First-principles data

| Formula | Symmetry | Case | Theory | Remark | Calculated Eg [eV] | experiment |
|---|---|---|---|---|---|---|
| tetragonal SnCa2O4 | I4/mmm | - | M06-SX | - | 5.05 | SnCa2O4 (Pbam): band gap = 5.05 eV |
| cubic H | Pa-3 | at 1 GPa | r²SCAN+D3(BJ) | doubtful: two programs disagree under rVV10 | 9.51 | H2 (solid, P63/mmc) at ambient pressure: optical gap = 11.1 eV (solid hydrogen, absorption edge, approximate) |
| tetragonal ordered InP0.6Sb0.4 | I-4m2 | - | HSEsol | - | 0.41 | - |
| tetragonal ordered ZrCuSiAs0.5P0.5 | P4mm | - | HISS+SOC | - | 0.00 | - |
| orthorhombic ordered Ba0.5Ca0.5Ga2O4 | Imm2 | at 15 GPa | HISS | - | 6.22 | - |
| trigonal ordered Mg0.5Hg0.5Se0.75Te0.25 | P3m1 | - | GW (G₀W₀@HSE06) | - | 1.06 | - |
| Nb2RuNiSn2 | I-42d | - | HSE06 hybrid DFT | - | 0.58 | - |
| tetragonal Al3P2Sb | P-4m2 | - | r²SCAN+D4 | - | 0.90 | - |